DFT results

| Formula | Case | Functional | Remark | Result |
|---|---|---|---|---|
| isolated slab with 8 metal-atom layers built from bulk P21/c Hf0.5Zr0.5O2 in the (001) orientation | layered order with Hf and Zr each on every other plane, no surface passivation | r2SCAN+rVV10 | not checked against measurements; the k-mesh can miss a band edge | ionisation energy (face with the higher vacuum level) 7.31 eV; ionisation energy (face with the lower vacuum level) 7.14 eV; electron affinity (face with the higher vacuum level) 3.51 eV; electron affinity (face with the lower vacuum level) 3.34 eV; computed band gap (counting any surface states) 3.80 eV |
| isolated slab with 8 metal-atom layers built from bulk P21/c HfO2 in the (110) orientation | after replacement of 3 O with 3 NH per 38 Å² on each of the two surfaces | one-shot HSE06 on r2SCAN+rVV10 orbitals and geometries | this method missed its lab check; sensitive to the arrangement of H; the k-mesh can miss a band edge | ionisation energy (from the bulk band edge, mean of both faces) 6.12 eV |
| isolated slab with 6 metal-atom layers built from bulk P21/c ZrO2 in the (100) orientation | clean surface, 1×2 supercell | r2SCAN+rVV10 | not checked against measurements; the k-mesh can miss a band edge | ionisation energy (mean of both faces) 7.53 eV; electron affinity (mean of both faces) 3.59 eV; computed band gap (counting any surface states) 3.93 eV |